Simulation summary

Task: estimate the PET-MAD-S 1.6 (machine-learned potential) result for Nb3W7 (space group C2/m, No. 12).
Answer: frequency of the lowest Γ-point optical mode (negative values denote imaginary frequencies) 113.7 cm^-1

Q: What does SevenNet-0 (machine-learned potential) give for Zn5HgS4Se2 (space group P3m1, No. 156)?
A: The frequency of the lowest Γ-point optical mode (negative values denote imaginary frequencies) is 26.19 cm^-1.